Computed values

CaHfRu4Ge4 (C2/m)
functional: MACE-MPA-0 (machine-learned potential)
ΔHf: -0.43 eV per atom